Simulation summary

We ran r2SCAN meta-GGA on BaC4 (Cmcm) and found that its total magnetic moment per atom is 0.00 μ_B/atom.
When InAu₃ (I4/mmm, #139) is calculated with r2SCAN meta-GGA, the total magnetic moment per atom is 0.00 μ_B/atom.